First-principles data

Task: estimate the DD-r2SCAN result for a pair made of C at the O position and Ta at the Hf position in orthorhombic hafnium(IV) oxide (space group Pca2_1) (lowest-energy structure taken separately for each charge) (remark: not checked against measurements).
Answer: lowest of the three principal elastic dipole components, charge -1, Fermi level pinned to the VBM (positive = lattice dilation) 1.4 eV, median eigenvalue of Pij for q = -1 and EF = Ev (positive = lattice expansion) 5.4 eV and highest principal component of the elastic dipole tensor, P_max (charge state -1, Fermi level at the valence band maximum, positive for expansion of the host) 7.6 eV

Task: estimate the r2SCAN-D4/SMD//B3LYP-D4 result for the aqueous cleavage of the Si-Si bond of SiF3-SiH2SiH3 (a cluster model of silicon) by HF2⁻ (3 further explicit waters, etchant at 1 mol/L, associative path) (remark: this method missed its lab check).
Answer: relative Gibbs energy of the pre-reactive complex (25 °C, separated reactants as zero) 17.4 kJ/mol, ΔG(INT1, adduct) at 25 °C relative to separated reactants -19.4 kJ/mol, ΔG‡ of TS2 (Si–F bond making with H transfer, 25 °C) measured from the separated reactants -1.8 kJ/mol, ΔG of the second intermediate vs. separated reactants (adduct, 25 °C) -18.1 kJ/mol, Gibbs energy of the third transition state relative to the separated reactants (Si-Si breaks and H transfer, 25 °C) 26.6 kJ/mol and relative Gibbs energy of the post-reaction complex (25 °C, separated reactants as zero) -148.7 kJ/mol

Task: estimate the r2SCAN with a full core hole result for an O atom (neighbours Zn at 1.91 Å (which has 4 O), Zn at 2.01 Å (4 O), In at 2.30 Å (6 O)) in amorphous In-Zn oxide (In:Zn = 2:1) (defect-free, quenched sample 5, 1 eV broadening, energy scale calibrated to ZnO's measured peak) (remark: such values missed their lab check; a learned potential made the glass).
Answer: O K-edge absorption onset at a cross section of 0.25 Mb 531.22 eV, O K-edge absorption centroid position in the 528–548 eV window 537.92 eV, photon energy of the 1st of 3 absorption maxima at the oxygen K edge 533.8 eV, hν at the 2nd of 3 O K-edge absorption maxima 536.5 eV and energy of the 3rd of 3 absorption maxima at the oxygen K edge 543.6 eV

Task: estimate the HSE06 on r2SCAN geometries result for an O atom (bonded to 4 Ga; to 3 Ga without the defect; 3.62 Å from the defect) at an O vacancy with two H 2.7 and 4.2 Å away (charge +2; as one H on metal and a hydroxyl; the missing O was bonded to 3 Ga; the metals nearest to the vacant site are Ga at 2.0 Å, Ga at 2.1 Å, Ga at 2.4 Å, Ga at 2.8 Å and Ga at 3.4 Å) in amorphous Ga-Zn mixed oxide with a molar Ga-to-Zn ratio of 5:1 (remark: such values missed their lab check; a learned potential made the glass).
Answer: ¹⁷O NMR quadrupolar coupling parameter C_Q 2.39 MHz

Q: What does HSE06 on r2SCAN geometries give for an O atom (bonded to 2 In and 1 Ga; 2.33 Å from the defect) at interstitial H (charge +1; as a hydroxyl; nearest metals Zn at 2.6 Å, Ga at 2.8 Å, In at 2.8 Å, In at 2.8 Å and Ga at 2.9 Å) in non-crystalline In–Ga–Zn oxide with [In]:[Ga]:[Zn] = 2:1:3 (remark: such values missed their lab check; a learned potential made the glass; includes a lasting rearrangement of the glass)?
A: The ¹⁷O NMR quadrupolar coupling parameter C_Q is 4.81 MHz.

Q: What does rev-vdW-DF2 give for the band of the symmetric C-H stretch of CH3 bonded to Al (one mode per cell) at the reacting site after the step O-SiMe3* + AlMe2(OiPr) → O-AlMe(OiPr)* + SiMe4 (earlier: SiMe3(NMe2) binds at O-H and loses NMe2 as HNMe2) on Q³ α-cristobalite SiO2(101) surface (4.9 SiOH nm⁻²) (1.6 nm² supercell) (remark: the product may have lower forms)?
A: The avg. bond length (stretching bonds) is 1.104 Å.

Task: estimate the HSE result for F on O's site next to Ge on Al's site in alpha-Al2O3 (space group R-3c) (in its lowest form at each charge) (remark: not checked against measurements).
Answer: formation energy relative to the unstrained crystal at -1.5% hydrostatic volume strain, defect charge 0 282 meV, formation energy relative to the unstrained crystal at +1.5% hydrostatic volume strain, defect charge 0 -280 meV, ΔE_form (-2% biaxial strain, (001) plane, q = 0) 694 meV, ΔE_form (+2% biaxial strain, (001) plane, q = 0) -708 meV, change in defect formation energy at -1% strain under uniaxial stress along [100] for charge state 0, most favorable orientation 107 meV and change in defect formation energy at +1% strain under uniaxial stress along [100] for charge state 0, most favorable orientation -143 meV

Q: What does r2SCAN on r2SCAN+rVV10 geometries give for a surface Mg atom (bonded to 5 O; 2.2 Å below the adsorbate-free surface's top heavy atom) beside intact adsorbed Mo(CO)6 on bare (100) face of MgO (adsorbed at an areal density of 0.71/nm²) (remark: a bond of the surface opens)?
A: The Mg Bader charge (ground state) is 1.66 e and the atoms-in-molecules (AIM) charge on Mg with the core vacancy present and its charge counted is 2.27 e.

Q: What does ωB97X-D3(BJ) give for the gas-phase protolysis MgCp2 + HCOOH → Mg(HCOO)Cp + CpH?
A: The length of the reacting Mg–C bond in the first reactant is 2.32 Å, the Mayer bond order (MBO) of the reactive Mg–C bond in the first reactant is 1.33, the first reactant's Hirshfeld charge on magnesium is 0.49 e, the length of the reacting H–O bond in the second reactant is 0.97 Å and the BO_Mayer(H–O) of the reacting bond in reactant 2 is 0.95.

Q: What does r2SCAN with semicore states give for an O atom (bonded to 1 Ga and 3 Zn at 1.85 to 2.08 Å) in non-crystalline In–Ga–Zn oxide with [In]:[Ga]:[Zn] = 1:1:4 (melt-quench model no. 6, without defects) (remark: such values missed their lab check; a learned potential made the glass)?
A: The ¹⁷O NMR quadrupolar coupling parameter C_Q is 2.91 MHz.

Q: What does HSE give for a pair made of Mg at the Si position and P at the Si position in beta-trisilicon tetranitride (lowest-energy structure taken separately for each charge) (remark: the supercell may bias an open shell's anisotropy; not checked against measurements)?
A: The linear strain dependence of the formation energy under in-plane biaxial tension on (001), defect charge +1, Fermi level pinned at the valence band edge is -171 meV/%, the dE_f/dε for uniaxial stress ∥ [100] (ε > 0 in tension, q = +1, EF = E_VBM, min. over orientations) is -70 meV/% and the max ∂E_form/∂ε for [100] uniaxial stress, tension positive, maximum taken over orientations, charge state q = +1, εF = VBM is -26 meV/%.

Task: estimate the r2SCAN on r2SCAN+rVV10 geometries result for an unsupported 6-cation-layer (001) slab cleaved from ferroelectric o-ZrO2 (Pca21) (P along c, 1×2 supercell, 2 × (OH⁻ on the P+ face, H⁺ on the P− face), 1 Y_Zr and 1 H_i per 53 Å² cell, dopants in the surface cation layer of the P+ face) (remark: the same calculation in r2SCAN+rVV10 missed its lab check; includes a lasting rearrangement of the host).
Answer: segregation energy ΔE_seg (zero for Y at the film centre, negative = more stable) -0.955 eV per Y

Q: What does HSE06-D3(BJ)//r2SCAN+rVV10 give for the etch step (*Ge)Ge(OH)3 + H2O(g) + NH3(g) → *GeH + Ge(OH)4(g) + NH3(g) (H2O breaking the last Ge-Ge back bond, with NH3 as the proton's relay; once the site has reacted with 2 H2O) on (111)-oriented germanium in which every top surface atom carries one H atom (1.25 nm² supercell) (remark: not checked against measurements; may include the relief of strain in an etched pit)?
A: The reaction energy from separated reactants to separated products is 0.08 eV, the final-state energy relative to the separated reactants (products still adsorbed) is -0.64 eV and the E(both gaseous products desorbed) − E(both adsorbed) is 0.71 eV.

Q: What does PBEsol ΔSCF on r2SCAN+rVV10 geometries give for a surface Ni atom (bonded to 6 Si, and to Hf of the adsorbate; 1.4 Å below the adsorbate-free surface's top heavy atom; one of 2 alike) beside intact adsorbed HfI4 on pristine (010) facet of Pnma NiSi (smallest lattice constant b) (adsorbed at an areal density of 0.89/nm²) (remark: its lab check passed, but had no case like this; the thin slab distorts; the surface is metastable, as it has a lower form; partly dissociated, with a bond stretched by over 18%; its calibration, in a metal, may not carry over; at best metastable, as a reacted form is lower)?
A: The EB(Ni 2p3/2) (EF = 0, calibrated to one experimental line) is 853.28 eV.

Q: What does rev-vdW-DF2 give for the elementary step CH3NC(CH3)O* + * → CH3C(O)NCH2* + H* on Co(0001) (remark: this method missed its lab check)?
A: The activation energy (Ea) relative to the adsorbed reactant state is 0.68 eV.

Q: What does r²SCAN give for a pair made of Al at the Si position and P at the Si position in 4H-carborundum (space group P6_3mc) (4H host, defect of charge 0 at the Si site having 4 C atoms between 1.88 and 1.89 Å away) (remark: such values missed their lab check)?
A: The mean Si 2p BE shift vs. defect-free bulk in the initial-state approximation (2 atoms 4.1 Å from the defect centre, lower-valued of 2 groups at this distance) is -0.19 eV, the Si 2p BE shift vs. defect-free bulk in the initial-state approximation (single atom 4.1 Å from the defect centre, higher-valued of 2 environments at this distance) is 0.19 eV and the Si 2p EB(defective) − EB(pristine) in the initial-state picture for an atom 4.6 Å from the defect centre is -0.19 eV.

Task: estimate the DD-RSH-CAM result for Fe on Sc's site in cubic Sc2O3 (space group Ia-3) (on the 8a site with 6 O neighbours at a mean 2.12 Å) (remark: this charge state isn't settled).
Answer: r_min(Fe–O), charge state q = -3 2.13 Å and off-center displacement of Fe (charge state -3) 0.19 Å

Q: What does r²SCAN give for the F_Ir–O_Ir defect pair, with both F and O off-center, in cubic iridium (space group Fm-3m) (108-atom supercell, d(F–O) = 4.32 Å, site separation 4.72 Å, no common host neighbours, F coordinated by 3 Ir, O by 3 Ir)?
A: The shortest oxygen-iridium distance is 2.00 Å and the offset Δr(O) from the lattice site is 1.16 Å.

Q: What does r2SCAN on HSE06 geometries give for a pair made of antisite N on the B sublattice and antisite N on the B sublattice in hexagonal boron nitride (at the measured lattice, charge -1, spin 1/2, about C1 symmetry, nucleus: N with 2 B at 1.42 to 1.44 Å and 1 N at 1.46 Å, 4.13 Å from the atom with the most spin) (remark: a lower, rearranged state exists)?
A: The e²Qq/h (¹⁴N) is 4.26 MHz and the Voronoi atomic spin population ρ is 0.016 electrons.

Q: What does r2SCAN on HSE06 geometries give for a pair made of Sc at the Al position and an Al-site vacancy in wurtzite aluminium nitride (space group P6_3mc) (charge -1, spin 1, about Cs symmetry, nucleus: Al with 4 N at 1.87 to 1.89 Å, 1.89 Å from the atom with the most spin, mean of 2 alike) (remark: the isotropic part lacks core polarization)?
A: The ²⁷Al isotropic hyperfine coupling constant is -12.5 MHz and the b(²⁷Al) = (A∥ − A_iso)/2 is 0.59 MHz.

Task: estimate the GGA-PBEsol result for Nd-doped antipolar orthorhombic Pbca ZrO2 with 6.25% Nd on the cation sites and 1.56% charge-compensating O vacancies on the O sites (on a (001) polar-phase template at +2% epitaxial strain, in its own energetically favored orientation, one Zr30Nd2O63 quasirandom configuration) (remark: not checked against measurements).
Answer: energy difference from the polar Pca2_1 film, E − E_film(Pca2_1) -13.2 meV per formula unit

Q: What does GGA-PBEsol give for the band of the C-H stretch of CH3 bonded to three Ru (the lower in wavenumber of 2 such; one mode per cell) at the reacting site after the step AlMe3 → AlMe2* + Me* on Ru(0001) with hcp-site O at one-quarter-monolayer coverage in a (2×2) arrangement (1.0 nm² supercell) (remark: the product may have lower forms)?
A: The avg. bond length (stretching bonds) is 1.165 Å.

Task: estimate the r2SCAN with semicore states result for an O atom (bonded to 3 In and 1 Ga at 1.89 to 2.49 Å) in amorphous In-Ga-Zn oxide (In:Ga:Zn = 1:2:1) (defect-free, quenched sample 7) (remark: such values missed their lab check; a learned potential made the glass).
Answer: ¹⁷O NMR quadrupolar coupling parameter C_Q -1.59 MHz

Q: What does one-shot HSE06 on r2SCAN+rVV10 orbitals and geometries give for an unsupported 6-cation-layer (100) slab cleaved from ferroelectric o-HfO2 (Pca21) (Ps ∥ c, clean 1×2 surface supercell, 1 Al_Hf and 1 F_O per 51 Å² cell, placed in the surface cation layer) (remark: not checked against measurements; the k-mesh can miss a band edge)?
A: The ionization energy (IE) on the side nearer the dopant atoms is 9.22 eV, the ionization potential on the side away from the dopants is 8.45 eV, the electron affinity (E_vac − EC), near-dopant face is 3.66 eV, the E_vac − E_CBM at the far surface is 2.89 eV and the theoretical band gap (counting any surface states) is 5.55 eV.